Simulation summary

When Ba3GaSnH5 (#160) is calculated with HSE06 hybrid DFT, the theoretical band gap is 1.02 eV.
We ran HSE06 hybrid DFT on Li6BeMoO6F2 (Fm-3m) and found that its theoretical band gap is 3.72 eV.
We ran HSE06 hybrid DFT on Hg3PtO2Br2 (#15) and found that its theoretical band gap is 1.58 eV.
When zinc-blende BP (F-43m) is calculated with HSE06 hybrid DFT, the theoretical band gap is 1.95 eV. In the lab, BP (F-43m) shows a band gap of 2.0 eV (298 K).
When TlScO2 (#166) is calculated with r2SCAN meta-GGA, the theoretical band gap is 1.09 eV.
When DyMn6Ge6 (#191) is calculated with r2SCAN meta-GGA (remark: 4f levels left out), the theoretical band gap is 0.00 eV.
We ran DD-r²SCANH with spin-orbit coupling on t-ZrO2 and found that its theoretical band gap is 6.41 eV. As measured, it has a band gap of 5.8 eV (tetragonal).
When Tl2Cd3Se4 (P-4m2) is calculated with HSE06 hybrid DFT, the theoretical band gap is 1.78 eV.
When CaPdF4 (#140) is calculated with HSE06 hybrid DFT, the theoretical band gap is 3.49 eV.
We ran r2SCAN meta-GGA on Hf5Te4 (I4/m) and found that its theoretical band gap is 0.00 eV.
We ran HSE06 hybrid DFT on TlBCl4 (P-421c) and found that its theoretical band gap is 5.80 eV.
When ScHS (#194) is calculated with DFT (PBE), the theoretical band gap is 1.06 eV.